First-principles data

HSEsol predicts that LaZn2As2(11-20) surface (P-3m1, trigonal) (8.5 Å thick) has a computed VBM–CBM gap of 0.00 eV.
HSE gives Rb4K2AsP (C2/m) a computed VBM–CBM gap of 0.54 eV.
GGA-PBEsol predicts that NbCr3C4 (Pm-3m, cubic) has a computed VBM–CBM gap of 0.00 eV.
HSE predicts that Ag2CuAl4(010) surface (Imm2, orthorhombic) (7.7 Å thick) has a computed VBM–CBM gap of 0.00 eV.
HSEsol predicts that Ir2MnTe6(010) surface (C2/m, monoclinic) (4.0 Å thick) has a computed VBM–CBM gap of 0.00 eV.
PBEsol+DMFT gives MnInSn (P4/mbm, tetragonal) a computed VBM–CBM gap of 0.00 eV.
HSE predicts that Y3Sc2InN6(010) surface (Cmmm, orthorhombic) (14.2 Å thick) has a computed VBM–CBM gap of 1.36 eV.
HSE03 gives NbNiGe(100) surface (Pnma, orthorhombic) (12.5 Å thick) a computed VBM–CBM gap of 0.00 eV.
HSE gives AgInSeTe(11-20) surface (R3m, rhombohedral) (8.9 Å thick) a computed VBM–CBM gap of 1.04 eV.
MS1 gives Cu2PbTe3 (Cm, monoclinic) a computed VBM–CBM gap of 0.00 eV.
r²SCAN gives Heusler TaRu2Al a computed VBM–CBM gap of 0.00 eV.
DD-r2SCANH predicts that In2CrO6 (I-42m) has a computed VBM–CBM gap of 3.51 eV.